Calculated properties

PET-OMAD-S (machine-learned potential) predicts that LaPSe in Pnma, orthorhombic (remark: without LO-TO splitting) has a highest-frequency Γ mode without LO–TO splitting of 327 cm^-1.
HISS gives ordered Mg₀.₅Cd₀.₅S₀.₅Te₀.₅ in R3m, rhombohedral a calculated largest Eg near the Fermi energy of 1.526 eV and a calculated HOMO-LUMO energy gap ΔEHL of 1.526 eV.
DFT-r2SCAN predicts that Cd substituting for Bi in RhPdBi4 in P4/mmm (1 in 16) has a density of states N(E) averaged over approximately EF ± 0.4 eV of 0.481 states/eV per atom.
DFT-HSE06 gives AlBSb₂ in I4̄2d, tetragonal a calculated VBM–CBM gap of 0.64 eV.
DFT-PBEsol gives the point defect S(O) (site 4 of 4) in Ti₂MgO₄ in R3m, rhombohedral (1-in-16 replacement) a density of states N(E) averaged over approximately EF ± 0.4 eV of 0.510 states/eV per atom.
DFT-r2SCAN gives the neutral point defect V(In) (site 3 of 5) in ordered In₀.₆₂₅Al₀.₃₇₅P in Cm, monoclinic (calculated in a cell of 32 atoms) (remark: doubtful: the moment doesn't fit the electron count, so bands are partly filled on this k-mesh) a calculated largest Eg near the Fermi energy of 1.226 eV and a calculated HOMO-LUMO energy gap ΔEHL of 0.000 eV.
DFT-r2SCAN predicts that the (11-20) surface of Y4C2Te in R-3m (3.7 Å film) has a surface energy σ of 0.83 J/m2.
DFT-PBEsol gives a neutral In-on-Sr antisite (site 1 of 2) in Sr3ScIn12 in P4/mmm (32-atom cell, from the pure elements) (remark: doubtful) a defect formation enthalpy ΔHf of 1.52 eV.
PET-OMat-S (machine-learned potential) predicts that Al₅Pt₂Nb in Fmmm, orthorhombic has a volume per atom of 15.6 Å3/atom.
DFT (LDA) gives cubic perovskite MnCsCl₃ a calculated largest Eg near the Fermi energy of 2.736 eV and a calculated HOMO-LUMO energy gap ΔEHL of 2.736 eV.
EAM (force field) gives a Cu₂PtFe(110) slab in P4mm, tetragonal (slab thickness = 3.8 Å) a surface energy σ of 2.14 J/m2.
DFT (LDA) predicts that Al₄GaBN₆ in P3, trigonal has a calculated largest Eg near the Fermi energy of 3.985 eV and a calculated HOMO-LUMO energy gap ΔEHL of 3.985 eV.
vdW-DF-cx predicts that a sheet of LiZnCl3 in C2/m (1 layer) has an EA of 3.16 eV.
DFT (LDA) gives an ultrathin sheet of ordered PtS₀.₅Se₁.₅ in P2₁/m, monoclinic (layer number N = 1) an EA of 4.59 eV.
DFT-r2SCAN gives a Zn₂MgTe₃(110) slab in C222₁, orthorhombic (slab thickness = 5.9 Å) a surface energy σ of 0.35 J/m2.
HISS predicts that a CmAs(001) slab in Fm3̄m, cubic (slab thickness = 8.7 Å) has a calculated VBM–CBM gap of 0.00 eV.
DFT-PBEsol gives an OsTaSb(110) slab in F4̄3m, cubic (slab thickness = 13.1 Å) (remark: doubtful) a work function of 4.35 eV.
DFT-PBEsol gives CoMg₇Ge₆O₂₁ in P1̄, triclinic (dopants on nearby sites) (remark: doubtful: the cells may differ in a second way, such as a distortion that only some of them made, so their differences needn't come from the stated change) a pair interaction energy E_int (negative values indicate attraction) of -0.361 eV.
CHGNet 0.3.0 (machine-learned potential) gives a TlVF₂(112̄0) slab in R3̄m, rhombohedral (slab thickness = 9.8 Å) a surface energy σ of 0.47 J/m2.
DFT-r2SCAN predicts that Si₂C₃ in Cm, monoclinic has a unit-cell parameter a of 10.12 angstrom, a cell length b of 2.991 angstrom and a c of 7.338 angstrom.
DFT (LDA) predicts that a GaAuCa₂(010) slab in Amm2, orthorhombic (slab thickness = 6.1 Å) has a work function of 3.35 eV.
HISS gives a CoIr(112̄0) slab in P6̄m2, hexagonal (slab thickness = 6.6 Å) (remark: doubtful: it includes the strain energy of another functional's geometry) a surface energy σ of 1.36 J/m2.
PET-MAD-S 1.6 (machine-learned potential) gives the point defect Al(Ga) in GaRu₄Ti₅ in P4/mmm, tetragonal (1-in-4 replacement) a substitution energy E_sub of -0.07 eV.
DFT-HSE06 gives an AuSrSbTe₃(010) slab in P2₁/m, monoclinic (slab thickness = 6.6 Å) a surface energy σ of 0.33 J/m2.